compound & space group & theory & result \\
\hline
CaGaMnO5Sr & #5 & r2SCAN+U & nearest neighbours (Ga–O) 1.82 Å; nearest neighbours (Mn–O) 1.91 Å; nearest neighbours (Ca–O) 2.32 Å; nearest neighbours (Sr–O) 2.48 Å \\
HNSr & #62 & r2SCAN meta-GGA & nearest neighbours (N–H) 1.03 Å; nearest neighbours (Sr–N) 2.56 Å \\
CaLaCrVO6 & Pc & r2SCAN+U & nearest neighbours (V–O) 1.88 Å; nearest neighbours (Cr–O) 1.95 Å; nearest neighbours (Ca–O) 2.36 Å; nearest neighbours (La–O) 2.38 Å \\
MoNi3 & Pmmn & r2SCAN meta-GGA & nearest neighbours (Ni–Ni) 2.47 Å; nearest neighbours (Mo–Ni) 2.49 Å \\
O6PdPt2Zn & #65 & r2SCAN meta-GGA & nearest neighbours (Pd–O) 1.97 Å; nearest neighbours (Pt–O) 2.01 Å; nearest neighbours (Zn–O) 2.17 Å \\
AsNdPd & #194 & r2SCAN meta-GGA & nearest neighbours (Pd–As) 2.51 Å; nearest neighbours (Nd–Pd) 3.19 Å \\
Sr2ZnSbAs & Cmc21 & r2SCAN+rVV10 & nearest neighbours (Zn–As) 2.43 Å; nearest neighbours (Zn–Sb) 2.63 Å; nearest neighbours (Sr–As) 3.16 Å \\
Ag3F7Hf & #8 & r2SCAN meta-GGA & nearest neighbours (Hf–F) 2.03 Å; nearest neighbours (Ag–F) 2.28 Å \\
AgAlSTe & #9 & r2SCAN+rVV10 & nearest neighbours (Al–S) 2.27 Å; nearest neighbours (Ag–S) 2.55 Å; nearest neighbours (Al–Te) 2.60 Å \\
N3Sc2Ti2 & #12 & r2SCAN meta-GGA & nearest neighbours (Ti–N) 2.06 Å; nearest neighbours (Sc–N) 2.21 Å \\
Ca2HfO4 & #61 & r2SCAN meta-GGA & nearest neighbours (Hf–O) 2.07 Å; nearest neighbours (Ca–O) 2.25 Å \\
Ag3F3O3W & #146 & r2SCAN meta-GGA & nearest neighbours (W–O) 1.78 Å; nearest neighbours (W–F) 2.07 Å; nearest neighbours (Ag–O) 2.31 Å; nearest neighbours (Ag–F) 2.38 Å \\